Sn on W's site beside a vacancy of Se in free-standing monolayer 2H-WSe2 | rev-vdW-DF2 (remark: not checked against measurements) | pairing energy (> 0 is attractive) for neutral defects 1.29 eV
amorphous Ga-Zn oxide (Ga:Zn = 5:1), Ga atom (neighbours O at 1.85, 1.88 and 1.90 Å; nearest metal Ga at 2.97 Å; 1.68 Å from the defect) with the most spin in its sphere at an O vacancy (charge +1; the missing O was bonded to 3 Ga; nearest metals Ga at 1.7 Å, Ga at 1.8 Å, Ga at 2.3 Å, Ga at 3.4 Å and Ga at 3.4 Å) | LAK on r2SCAN geometries (remark: a learned potential made the glass; this form is never the stable one in HSE06) | s-projected atomic spin population (PAW sphere) 0.108 electrons | on-site p spin magnetisation within the PAW radius 0.104 electrons | d-orbital spin population in the atom's PAW sphere 0.010 electrons
amorphous Ga$_{2}$O$_{3}$, O atom (bonded to 3 Ga; 3.40 Å from the defect) at interstitial H (charge +1; as a hydroxyl; nearest metals Ga at 2.3 Å, Ga at 2.4 Å, Ga at 2.5 Å, Ga at 2.7 Å and Ga at 3.1 Å) | HSE06 on r2SCAN geometries (remark: such values missed their lab check; a learned potential made the glass) | ¹⁷O quadrupolar coupling constant C_Q 7.20 MHz
β-Si$_{3}$N$_{4}$(0001) with surface densities of 6.0 nm⁻² for NH$_{2}$ and 6.0 nm⁻² for NH, band of the N-H stretch of weakly hydrogen-bonded NH bonded to two Si (one mode per cell) at the reacting site after the step N-MoF5* + N2H4 → N-MoF4(NHNH2)* + HF (earlier: MoF6 binds at N-H and loses F as HF; one surface proton had also moved), 1.5 nm² supercell | r2SCAN+rVV10 (remark: such values missed their lab check in r2SCAN+rVV10; the product may have lower forms; rough for a hydrogen-bonded group) | anharmonic vibrational frequency in the Morse approximation 3288 1/cm